DFT results

crystal	space group	case	functional	remark	energy of substitution [eV]
Zr₃Ti₂N₅	C2/m	hafnium on the zirconium site (site 1 of 2), 1 out of 15	PBEsol	doubtful: two programs disagree under PBEsol	0.0
NaTePO₅	P-1	sulfur on the oxygen site (site 5 of 5), 1 out of 20	SevenNet-0 (machine-learned potential)	-	3.2
Cs₂Li₃Br₅	C2/m	selenium on the bromine site (4-fold site), 1 out of 15	HSE06	-	2.6
MnCo2CuN	P2/m	Ni substituting for Cu, 1 in 6	SevenNet-0 (machine-learned potential)	-	0.0
tetragonal Fe₂B	I4/mcm	gallium on the iron site, 1 out of 16	PBEsol	-	0.8
CsCu₃S₂	P-3m1	chlorine on the sulfur site, 1 out of 12	PBEsol	-	1.4
HfSn₂S₆	P-3m1	bromine on the sulfur site (site 1 of 3), 1 out of 24	r2SCAN+rVV10	doubtful: it includes the strain energy of another functional's geometry	0.2
AgAlO₂	Pna2₁	selenium on the silver site, 1 out of 8	SevenNet-0 (machine-learned potential)	-	1.2
SrGa3Al4	P4/mmm	Sn substituting for Al, 1 in 16	HSE06	doubtful	0.6
Pb₇STe₆	C2/m	sodium on the lead site (site 4 of 4), 1 out of 21	HSE06	-	-0.3
FePd₅Au₂	I4/mmm	chromium on the iron site, 1 out of 4	r2SCAN	-	-0.4
ZrNb₃CN₃	P3m1	oxygen on the nitrogen site (site 1 of 3), 1 out of 12	MACE-MPA-0 (machine-learned potential)	-	-0.8
CuIn₄AlSe₈	P-42m	antimony on the selenium site (next to 1 Cu and 2 In), 1 out of 16	HSE06	doubtful: it includes the strain energy of another functional's geometry	1.7
MgTi₄S₈	R-3m	phosphorus on the sulfur site (3-fold site), 1 out of 32	vdW-DF3-opt1	doubtful: it includes the strain energy of another functional's geometry	2.0
Zr₃AlN	Cmcm	hafnium on the zirconium site (14-fold site), 1 out of 18	r2SCAN+SOC	doubtful: it includes the strain energy of another functional's geometry	0.1
RuRhCoAl3	P4mm	Ga substituting for Al (next to 4 Rh and 4 Ru), 1 in 12	HSE06	-	0.8
Rh₆SnSb	Fm-3m	indium on the tin site, 1 out of 4	TM	doubtful: it includes the strain energy of another functional's geometry	0.8
Zr₅Co₂Ga	I4/mcm	cadmium on the gallium site, 1 out of 4	r2SCAN	-	1.4
Y₂TaNbO₈	Cm	molybdenum on the tantalum site, 1 out of 4	r2SCAN+rVV10	-	4.1
Y₄AuCu₂Zn	R-3m	lithium on the gold site, 1 out of 4	HSE06	doubtful: it includes the strain energy of another functional's geometry	2.0
pseudobrookite-type Al₂TiO₅	-	indium on the aluminum site, 1 out of 12	HSE06	-	4.7
HfVS₂Se₂	-	bismuth on the vanadium site in a sheet, 1 out of 6	r2SCAN	-	2.6
Ga₂Al₃N₄P	I-4m2	carbon on the nitrogen site (next to 4 Al), 1 out of 20	PBEsol	-	3.0
AlB₆N₇	C2	indium on the boron site (site 3 of 3), 1 out of 24	PET-OMat-S (machine-learned potential)	doubtful: the cell isn't fully relaxed	7.1